First-principles data

hexagonal La2O3 [P-3m1], Zr on La's site next to a vacancy of La, charge -2, atom: O with 1 Zr at 2.08 Å and 3 La at 2.48 to 2.92 Å, 2.1 Å from the defect by PBEsol ΔSCF on r2SCAN geometries (remark: such values missed their lab check) → oxygen 1s core-electron binding energy minus its value at the same site in the defect-free lattice -0.09 eV, O 1s core-level binding energy shift relative to the average over O sites in the perfect crystal -0.34 eV